First-principles data

| crystal | symmetry | system | functional | remark | result |
|---|---|---|---|---|---|
| (221)-oriented orthorhombic Sc$_3$In$_5$ surface | No. 65 | - | r2SCAN meta-GGA | - | surface energy 0.89 J m⁻² |
| orthorhombic MgAl$_2$SiN$_4$ | No. 31 | - | HSE06, on the structure from r2SCAN | - | electronic contribution to the relative permittivity at the HSE06 level 4.08 |
| cubic Sr$_2$AuSb | No. 225 | - | r2SCAN+rVV10 | - | calculated Kane energy at the minimum direct band gap 7.90 eV |
| NaTl-type LiCd | Fd-3m | - | r2SCAN, with independent particles | - | imaginary part of the film's refractive index at 193 nm 1.41; n$_{film}$(193 nm) 0.40; thickness giving an optical density (OD) of 3 at a wavelength of 193 nm 85 nm |
| monoclinic La$_2$Al$_2$Sn$_3$ | No. 12 | - | r2SCAN, quasi-harmonic to first order | - | r²SCAN orientation-averaged coefficient of linear thermal expansion at 300 K 12.62 ppm/K; mean α$_L$ (r²SCAN, 300–1000 K) 13.2 ppm/K; thermodynamic Gruneisen parameter γ$_{th}$ at T = 300 K from the r2SCAN meta-GGA 1.38; thermal pressure coefficient αK_T at 300 K calculated with r²SCAN 1.97 MPa/K |
| rhombohedral Zn$_3$Al$_2$Te$_6$ | No. 146 | - | r2SCAN meta-GGA | - | K$_0$ 36 GPa |
| orthorhombic InS | Pnnm | - | r2SCAN+rVV10 with independent particles and HSE06's gap, at 589 nm | - | birefringence at 589 nm (if below the direct band gap) 0.609; sub-direct-gap refractive index n(589 nm) 3.22 |
| cubic CaY$_2$O$_4$ | No. 227 | - | r2SCAN meta-GGA | without LO-TO splitting | ω$_{max}$(Γ) 560 cm⁻¹ |
| dolerophanite (Cu$_2$O(SO$_4$)) | - | - | r2SCAN, by a search for non-collinear orders | - | net magnetisation with non-collinear spins allowed 0.00 μB per formula unit |
| monoclinic Ag$_2$InGaO$_4$ | No. 12 | wavelength: 355, thickness: 2000, diameter: 80, bias: 5, gap: HSE06, bands: semilocal, hole mobility: 12 | HSE06, with r2SCAN's spin-orbit correction | with an input set by hand | calculated photodiode E$_g$ 1.75 eV |
| RbMnTe2 | I-4m2 | - | r2SCAN meta-GGA | - | formation enthalpy -0.75 eV/atom |
| monoclinic MgSnAsP | No. 9 | temperature: 600, bands: hse06, carriers: electrons, doping: 19 | AMSET without the carriers' screening of phonons (r2SCAN's bands fitted to HSE06's, with spin-orbit coupling) | - | AMSET-calculated electron mobility μ$_e$ at 600 K 431 cm²/Vs; AMSET electron mobility along the second-best axis at 600 K 390 cm²/Vs; polar optical phonon (POP) fraction of intrinsic electron scattering at 600 K 95 %; polar optical phonon scattering rate of electrons in the pure crystal at 600 K 24.3 per ps; AMSET-calculated mobility at 600 K for an electron concentration of 10¹⁹ cm⁻³ 214 cm²/Vs; σ (AMSET, n$_e$ = 10¹⁹ cm⁻³, T = 600 K) 343 S/cm |
| orthorhombic Pb$_5$ZrTi$_4$O$_{15}$ | No. 35 | gap: own | MPB, on r2SCAN | - | shortest wavelength with anomalous dispersion in a waveguide 657 nm |
| monoclinic BaPd$_2$SnAs | No. 11 | - | r2SCAN meta-GGA | - | calculated energy band gap 0.00 eV |
| CdZn3Te4 | I-42m | temperature: 300, mass of: Cd, mass: 200.6 | Boltzmann equation in r2SCAN, with Cd's mass set to 200.6 | - | r2SCAN Boltzmann-transport lattice thermal conductivity κ$_{lat}$ at 300 K, averaged over x, y and z, with the mass of one element artificially changed 5.24 W m-1 K-1; largest eigenvalue of κ$_{lat}$ (r2SCAN, phonon BTE, T = 300 K, one element's mass altered) 5.39 W m-1 K-1; r2SCAN BTE phonon thermal conductivity κ$_{ph}$ in the direction of poorest heat conduction at 300 K, with one element assigned a different mass 4.94 W m-1 K-1; κ$_L$,max/κ$_L$,min at 300 K (r²SCAN, BTE, mass of one element modified) 1.09; mean phonon thermal conductivity of the isotopically pure crystal at 300 K from the Boltzmann transport equation in r2SCAN, with the mass of one element altered 5.36 W m-1 K-1; mean fractional linewidth ⟨Γ/ω⟩ at T = 300 K from the phonon BTE (r2SCAN, one element assigned a different mass) 1.15 % |
| (11$\bar{2}$)-oriented monoclinic Ag$_2$CdSiTe$_3$S surface | No. 8 | - | r2SCAN+rVV10 | - | surface energy 0.42 J m⁻² |